First-principles data

Crystal	Case	Functional	Remark	Result
diffusion of the pair of substitutional Cl and a vacancy on Si sites in bulk C11b MoSi2	-	RPBE	not checked against measurements	migration energy 1.37 eV
bare Si(001)-2×1 surface	reaction PH2C(CH3)3(g) → PHC(CH3)3* + H* (dissociative adsorption) at facing atoms of two dimer rows (bare Si and bare Si), A = 2.36 nm² per surface cell	r²SCAN+rVV10	-	TS distance between the P and Si atoms that become bonded 2.30 Å; TS distance between the H and Si atoms that become bonded 1.74 Å; R(P-H) in the transition-state geometry, bond broken 1.86 Å; lower bound on ν_imag at the transition state 816 cm-1